First-principles data

[optPBE-vdW] AgBi₂O₃F (P2₁/m, monoclinic), (010) face, 8.9 Å film (remark: doubtful: it includes the strain energy of another functional's geometry): surface energy γ = 0.6 J m-2
[r2SCAN] ScPdP (Pnma, orthorhombic), (001) face, 14.9 Å film: average nearest-neighbor distance ⟨dNN⟩ = 2.513 Å, slab thickness between the outermost nuclei = 13.69 Å, shortest interatomic distance = 2.417 Å
[HSE06] Cs₂LiSb (Cmcm, orthorhombic), (010) face, 8.7 Å film: ionization energy = 1.6 eV
[r2SCAN] Rh₂Co₃Ni (C2/m, monoclinic) (remark: doubtful): compression modulus = 223 GPa
[PBEsol] CdZnS₂ (Pmc2₁, orthorhombic), (110) face, 6.8 Å film: ionization energy = 5.9 eV
[TM] CoI₃ (R-3, rhombohedral), 2D sheet, 1 layer: ionization energy = 5.5 eV
[HSE06] La₆CoZn₂ (P-62m, hexagonal), Cd_{Zn}, 1 in 6: substitution energy E_sub = -0.2 eV
[SevenNet-l3i5 (machine-learned potential)] Na₄InBr₅ (I4/m, tetragonal), (110) face, 13.5 Å film: surface energy γ = 0.2 J m-2